Simulation summary

Compound	Case	Theory	CQ(⁶⁹Ga) [MHz]	Spin density integrated over the atom's Voronoi cell [electrons]
hexagonal gallium nitride	F_i–Zn_Ga complex, charge -1, spin 1/2, about Cs symmetry, nucleus: Ga with 4 N at 1.89 to 1.96 Å, 1.89 Å from the atom with the most spin	r2SCAN on HSE06 geometries	18.5	-0.004